## Ta2Mn3Al (02-21) surface (R-3m)
DFT-r2SCAN results
surface energy per unit area: 2.52 J/m²

## V2O(PO4) (I41/amd)
r2SCAN+U results
mass per unit volume: 3.92 g/cm^3
D(E_F): 0.057 per eV per atom

## ZrNbSi (Pnma)
DFT-HSE06 results
calculated E_g: 0.00 eV

## Y2BiO5 (P-1)
r2SCAN+rVV10 results
atomic volume: 14.3 Å^3/atom

## MgHgZn2S4 (102) surface (I-4)
DFT-r2SCAN results
surface energy per unit area: 0.49 J/m²

## TaNF2 (P21/m)
r2SCAN+rVV10 results
mass per unit volume: 8.15 g/cm^3
decomposition energy (negative if stable): 36 meV atom⁻¹
cohesive energy of the solid: 6.31 eV/atom

## CsAgFeCrV2O9 (P21/m)
r2SCAN+U results
atomic volume: 15.7 Å^3/atom

## akimotoite (MgSiO3) (R-3)
DFT-r2SCAN results
formation enthalpy: -2.96 eV/atom
experiment: formation enthalpy -1490 kJ/mol (ilmenite, 298 K)

## Co4Be3Ga2 (P4/mmm)
DFT-r2SCAN results
remark: the magnetic order is undecided
total magnetic moment per atom: 0.00 Bohr magnetons per atom

## BaAu2SnS4 (Pban)
DFT-r2SCAN results
mass per unit volume: 5.90 g/cm^3
decomposition energy (negative if stable): 33 meV atom⁻¹
cohesive energy of the solid: 3.86 eV/atom
experiment: BaAu2SnS4 (orthorhombic, C2221): density 6.34 g/cm³ (calculated from lattice parameters)

## Ni2Mo3O8 (P63mc)
DFT-HSE06 results
total magnetic moment per atom: 0.31 Bohr magnetons per atom

## Sn3N2 (P-3m1)
r2SCAN+rVV10 results
atomic volume: 18.0 Å^3/atom

## Na5Ni5Al8O24 (Amm2)
DFT-r2SCAN results
formation enthalpy: -2.19 eV/atom

## Ti2MoN4 (P63/mmc)
DFT-r2SCAN results
mass per unit volume: 5.17 g/cm^3
cohesive energy of the solid: 6.05 eV/atom

## CaAgSF (P4/nmm)
DFT-r2SCAN results
bulk modulus B: 72 GPa

## Zr2PNO5F6 (I41md)
DFT-r2SCAN results
mass per unit volume: 2.06 g/cm^3
decomposition energy (negative if stable): 144 meV atom⁻¹
cohesive energy of the solid: 5.46 eV/atom